Simulation summary

According to r²SCAN, Mg$_6$Rh$_2$Pd in P$\bar{3}$m1, #164 has a V/N of 16.7 Å^3/atom.
At the r2SCAN+U level, PuHfF$_7$ in P2$_1$, #4 shows a V/N of 16.8 Å^3/atom.
According to r²SCAN, Sc$_2$Mg in Cmcm, #63 has a V/N of 24.0 Å^3/atom.
According to r²SCAN, Gd$_2$MgTl in Fm$\bar{3}$m, #225 has a V/N of 27.5 Å^3/atom.